| Formula | Space group | Method | Remark | Result |
|---|---|---|---|---|
| Zn2Ca2PbSrS6 | Amm2 | PBEsol | - | median energy of optical transitions 5.062 eV |
| MgO | Fm-3m | PBEsol | - | median energy of optical transitions 11.08 eV |
| TlIn2WO3F3 | R3 | r2SCANh | - | median energy of optical transitions 6.063 eV |
| BiLiNa2O4 | Fmmm | PBEsol | doubtful: it relaxed to a cell whose proportions differ from the given one's by over 8% | median energy of optical transitions 5.305 eV; energy relative to the composition-weighted average of Li3BiO4 and Na3BiO4 in their I4/mmm forms 18.52 meV/atom |
| IrBiSe | P213 | TASK | - | median energy of optical transitions 3.159 eV |
| InAuZr | F-43m | r2SCANh | - | median energy of optical transitions 2.818 eV |
| ZnHfN2 | Fdd2 | r2SCANh | - | median energy of optical transitions 7.276 eV |
| ullmannite-type IrSbSe | - | LDA | - | median energy of optical transitions 3.281 eV |